formula; symmetry; method; mass density [g/cm³]; energy above the lowest-energy combination of other phases [meV per atom]; cohesive energy per atom [eV atom⁻¹]
AgSbTe; Pnma, No. 62; r2SCAN+rVV10; 6.06; 64; 2.84
Cs₂WSe₄ (cesium tungsten selenide); Pnma, No. 62; r2SCAN+rVV10; 5.03; -96; 4.01